LaCaH5 (space group P4/mmm, no. 123) | hybrid DFT (HSE06) | HSE06-calculated scattering efficiency S of the strongest Raman band above 50 cm⁻¹ 267.7 10⁻⁹ per cm and steradian | total Raman scattering efficiency above 50 cm⁻¹ (HSE06, LO modes excluded) 642.0 10⁻⁹ per cm and steradian | area of the dominant Raman line normalised to that of the whole spectrum, from the HSE06 hybrid functional 42 % | ω_max(Γ) in HSE06 without LO-TO splitting 1165 cm^-1
PdCu3O4 (space group Cmmm, no. 65) | hybrid DFT (HSE06) | HSE06-calculated scattering efficiency S of the strongest Raman band above 50 cm⁻¹ 69.2 10⁻⁹ per cm and steradian | total Raman scattering efficiency above 50 cm⁻¹ (HSE06, LO modes excluded) 169.7 10⁻⁹ per cm and steradian | area of the dominant Raman line normalised to that of the whole spectrum, from the HSE06 hybrid functional 41 % | ω_max(Γ) in HSE06 without LO-TO splitting 683 cm^-1
Bi3LaGe3Se9S3 (space group R3c, no. 161) | hybrid DFT (HSE06) | HSE06-calculated scattering efficiency S of the strongest Raman band above 50 cm⁻¹ 5106.8 10⁻⁹ per cm and steradian | total Raman scattering efficiency above 50 cm⁻¹ (HSE06, LO modes excluded) 45406.3 10⁻⁹ per cm and steradian | area of the dominant Raman line normalised to that of the whole spectrum, from the HSE06 hybrid functional 11 % | ω_max(Γ) in HSE06 without LO-TO splitting 389 cm^-1
perovskite GaYO3 (space group Pnma, no. 62) | hybrid DFT (HSE06) | HSE06-calculated scattering efficiency S of the strongest Raman band above 50 cm⁻¹ 16.5 10⁻⁹ per cm and steradian | total Raman scattering efficiency above 50 cm⁻¹ (HSE06, LO modes excluded) 113.9 10⁻⁹ per cm and steradian | area of the dominant Raman line normalised to that of the whole spectrum, from the HSE06 hybrid functional 14 % | ω_max(Γ) in HSE06 without LO-TO splitting 684 cm^-1
delafossite CuCoO2 (space group R-3m) | hybrid DFT (HSE06) | HSE06-calculated scattering efficiency S of the strongest Raman band above 50 cm⁻¹ 387.2 10⁻⁹ per cm and steradian | total Raman scattering efficiency above 50 cm⁻¹ (HSE06, LO modes excluded) 755.0 10⁻⁹ per cm and steradian | area of the dominant Raman line normalised to that of the whole spectrum, from the HSE06 hybrid functional 51 % | ω_max(Γ) in HSE06 without LO-TO splitting 752 cm^-1